PBEsol on HSE06 geometries run on wurtzite gallium mononitride in P6₃mc, Ga on the N site, charge +1, spin 3/2, about C3v symmetry, nucleus: Ga with 3 N at 1.92 Å and 1 Ga at 2.34 Å, 2.34 Å from the atom with the most spin (remark: the isotropic part lacks core polarization) finished: isotropic ⁶⁹Ga hyperfine coupling a = 63.0 MHz, axial ⁶⁹Ga hyperfine coupling b (A∥ = a + 2b) = 22.4 MHz